Calculated properties

PET-OMAD-S (machine-learned potential) predicts that orthorhombic SnSi₁₁ in Pmm2 (remark: without LO-TO splitting) has a top zone-centre optical mode of 495 cm⁻¹.
DFT (r2SCAN) predicts that trigonal GaAlAs₂ in P3m1 (biaxial ε_∥ = +1.5%, (0001) plane) has a lattice constant a of 4.060 Å, a cell parameter along the c axis of 6.553 Å, a theoretical density of 4.378 g/cm^3, a ⟨d_NN⟩ of 2.470 Å, a smallest first-neighbour distance of gallium of 2.468 Å and a maximum first-shell bond length around gallium of 2.483 Å.
HSE06+BSE gives beta-Si₃N₄ in P6₃/m an index of refraction n at a wavelength of 589 nm accounting for electron-hole attraction of 2.144. Measurements on it find a refractive index of 2.05 (β, at 589 nm, in the basal plane).
DFT (r2SCAN) gives orthorhombic BaPb₂F₆ in Immm (P = 10 GPa) a static k value of 13.5.
DFT (r2SCAN) gives tetragonal Nb₂Cu in I4/mcm an out-of-plane (c-axis) ρλ product of 15.65 10⁻¹⁶ Ω m².
hybrid DFT (HSE06) predicts that tetragonal Pt₂Si (uniaxial strain ∥ [001]: +2%, transverse dimensions constant) has a calculated electronic band gap of 0.00 eV.
rSCAN gives AlB2-type HfB2 in P6/mmm (-1% uniaxial strain along [1-100]) a D(E) averaged from about 0.2 eV below to about 0.2 eV above E_F of 0.090 states/eV per atom, a strain energy of 1.827 meV atom⁻¹ and a stress along the uniaxial loading direction (positive for tension) of -6.092 GPa.
PET-OMat-S (machine-learned potential) predicts that monoclinic MgV₂O₆ in C2/m (biaxial ε_∥ = -2.4%, (010) plane) has a lowest zone-centre optic mode frequency (negative when imaginary) of 106.7 cm⁻¹.